gas-phase ion-pair formation e⁻ + TeH(vinyl) → Te(vinyl)⁺ + H⁻ + e⁻ | CCSD(T)//ωB97X-D3(BJ) (remark: not checked against measurements) | thermodynamic energy threshold E_thr at 0 K: 10.21 eV
oxidation of the Ge–H bond in the SiGe cluster model GeH(SiH3)F–H by H2O2 in aqueous solution, 3 further explicit waters, etchant at 1 mol/L, multistep oxidation | ωB97M-V/SMD//B3LYP-D4 (remark: this method missed its lab check; probably too high, as this functional overestimates saddles with a long O-O bond) | electronic energy of the second transition state relative to the separated reactants (H-O forms, Ge-H breaks and O-O breaks): 95.5 kJ/mol
InGaZnO4 (amorphous), Zn atom (bonded to 5 O; 3.17 Å from the defect) at an O vacancy holding one H (charge -1; as H on metal; the missing O was bonded to 2 Ga and 1 Zn; nearest metals Zn at 1.6 Å, Ga at 1.8 Å, Ga at 1.9 Å, Zn at 3.2 Å and In at 3.3 Å) | r²SCAN (remark: not checked against measurements; a learned potential made the glass; it may ionize in a larger cell; metals trap two of the electrons, and in HSE06 such forms are almost never as stable as charge +1; without the cell's charged background, about 0.2 eV higher per unit of positive charge; with the core hole its sign may differ) | Zn 1s BE shift (initial state only) vs. mean Zn BE of the defect-free film: -0.17 eV | ΔEB(Zn 1s, initial state) with respect to the same site in the defect-free cell: -0.01 eV
vacuum-separated ZrO2 (-101) slab containing 3 cation layers and constructed from the monoclinic structure (space group P21/c), bare | one-shot HSE06 on r²SCAN+rVV10 orbitals and geometries (remark: not checked against measurements; the film left that phase as it relaxed, and what it became depends on the search) | slab energy in excess of the bulk crystal divided by the total area of both surfaces: 1.175 J/m² | relative energy ΔE referenced to monoclinic P21/c bulk: 865.2 meV per cation
gas-phase ion-pair formation e⁻ + Hguan → CH3CHNC(N(CH3)2)NHCH(CH3)2⁺ + CH3⁻ + e⁻, parent molecule: N,N'-diisopropyl-N'',N''-dimethylguanidine | ωB97M-V//ωB97X-D3(BJ) (remark: not checked against measurements) | thermodynamic energy threshold E_thr at 0 K: 7.78 eV
gas-phase dissociative ionization e⁻ + ZnMe2(NCMe) → ZnMe2⁺ + MeCN + 2 e⁻, NCMe: acetonitrile | PBE0-D3(BJ)//ωB97X-D3(BJ) (remark: not checked against measurements) | thermodynamic energy threshold E_thr at 0 K: 8.96 eV
reaction SiFI3* → SiI3* + F* on Ru/Si-terminated CsCl-type RuSi(110) | rev-vdW-DF2 (remark: this method missed its lab check; only an estimate, as no saddle converged; further bonds break past the saddle) | Ea from the adsorbed reactant: 0.38 eV | ETS relative to the gas-phase reactant: -0.75 eV
non-crystalline SiBCN with 8 atom % H (represented by Si28B24N54C8H10), one triplet O2 molecule | r²SCAN+rVV10 (remark: not checked against measurements; the glass is a bond-switching model; the search can miss sites where the gas takes an electron or reacts; for the intact gas, which may also react with the glass; may be too low, as a cell with no path isn't counted; in some cells counted from a lower form of the glass, or another electronic state may be lower, or the gas reacts beyond the saddle, or the gas is partly an ion, which semilocal DFT favours, or some of the gas's spin passes to the glass) | overall diffusion barrier along the optimal minimum-energy path (MEP) through the glass, referenced to the lowest-energy site (4-cell median): 1.40 eV | E_diff incl. ZPE (top of easiest path through the glass vs. lowest site, median of 4 cells): 1.43 eV